DFT results

nickel nitrate (Ni(NO3)2) (space group P-1) by r2SCAN+U+rVV10 => magnetic moment per atom 0.00 μB/atom
RuRh3P3 (space group Pnma) by r2SCAN => magnetic moment per atom 0.00 μB/atom
Sr2NdSbO6 (space group P2_1/c) by r2SCAN (remark: 4f moments left out) => magnetic moment per atom 0.00 μB/atom
RaTi3Bi5 (space group P6/mmm) by r2SCAN+rVV10 => magnetic moment per atom 0.00 μB/atom
cesium magnesium chloride (CsMgCl3) (space group P6_3/mmc) by r2SCAN+rVV10 => magnetic moment per atom 0.00 μB/atom
NaZr3Se6 (space group P-31m) by r2SCAN => magnetic moment per atom 0.00 μB/atom
Hf3B2Te (space group P-3m1) by r2SCAN => magnetic moment per atom 0.00 μB/atom
ScFe (space group Pm-3m) by r2SCAN => magnetic moment per atom 0.74 μB/atom
Mg12Zn3GaSe16 (space group R3m) by HSEsol => magnetic moment per atom 0.00 μB/atom
Sc4Hf11NbN16 (space group P4/mmm) by LDA => magnetic moment per atom 0.00 μB/atom
Cu3P (space group I-43d) by r2SCAN => magnetic moment per atom 0.00 μB/atom
scandium monogermanide (ScGe) (space group P6_3/mmc) by r2SCAN => magnetic moment per atom 0.00 μB/atom
Th2Ni2In (space group Cmmm) by r2SCAN => magnetic moment per atom 0.00 μB/atom
Ba4C7 (space group I-42d) by r2SCAN+rVV10 => magnetic moment per atom 0.00 μB/atom
SrSc4InON2 (space group Cmcm) by r2SCAN (remark: the magnetic order is undecided) => magnetic moment per atom 0.07 μB/atom
Pb15NiS32 (space group I4) by HSEsol => magnetic moment per atom 0.00 μB/atom
SrBeSbH (space group P3m1) by r2SCAN => magnetic moment per atom 0.00 μB/atom
vanadium pentoxide (V2O5) (space group P321) by r2SCAN+D4 => magnetic moment per atom 0.00 μB/atom
Hf3SnO8 (space group P2) by r2SCAN => magnetic moment per atom 0.00 μB/atom
Li6TlLa3Te8 (space group P-3m1) by r2SCAN+rVV10 => magnetic moment per atom 0.00 μB/atom
Rh2As (space group Fm-3m) by r2SCAN+rVV10 => magnetic moment per atom 0.00 μB/atom
BaTi2As2O (space group P4/mmm) by r2SCAN => magnetic moment per atom 0.00 μB/atom
BaPr2Lu2O7 (space group Cmc2_1) by r2SCAN+rVV10 (remark: 4f moments left out) => magnetic moment per atom 0.00 μB/atom
BaSr2As2S6 (space group Cc) by optB86b-vdW => magnetic moment per atom 0.00 μB/atom
aluminum vanadate (AlVO4) (space group I-43d) by r2SCAN => magnetic moment per atom 0.00 μB/atom
CdBeTe2 (space group Cc) by r2SCAN+rVV10 => magnetic moment per atom 0.00 μB/atom
Lu8O11 (space group P-1) by r2SCAN => magnetic moment per atom 0.00 μB/atom
Mg2HfTiN4 (space group P2/m) by r2SCAN+rVV10 => magnetic moment per atom 0.00 μB/atom
Ba7Ca16HgBr48 (space group P31m) by r2SCAN0 => magnetic moment per atom 0.00 μB/atom
Hf7Al3B20 (space group P-6m2) by r2SCAN => magnetic moment per atom 0.00 μB/atom
GaAl3Ge4As4O24 (space group P-3) by r2SCAN+rVV10 => magnetic moment per atom 0.00 μB/atom
VRhGa2 (space group Pmmn) by r2SCAN => magnetic moment per atom 0.00 μB/atom